Calculated properties

O4RhTa(100) (space group I41md) by r2SCAN → valence band maximum below the vacuum level 6.36 eV
BaMg2Bi2 (space group P-3m1), (01-11) surface by r2SCAN → valence band maximum below the vacuum level 3.81 eV
Ba9O25Pb16S14Se2Zr8(001) (space group I4/mmm) by r2SCAN → valence band maximum below the vacuum level 4.19 eV
KTaSb2O6 (space group P-3m1), (10-10) surface by r2SCAN → valence band maximum below the vacuum level 5.52 eV
Cs2LiO4V(010) (space group Cmc21) by r2SCAN → valence band maximum below the vacuum level 4.20 eV
alpha-TiNBr (space group Pmmn), (001) surface by r2SCAN+rVV10 → valence band maximum below the vacuum level 6.57 eV
Ge3S8Si(001) (space group P21/m) by r2SCAN+rVV10 → valence band maximum below the vacuum level 6.32 eV
actinium sesquisulfide(01-12) (space group R-3c) by r2SCAN → valence band maximum below the vacuum level 4.95 eV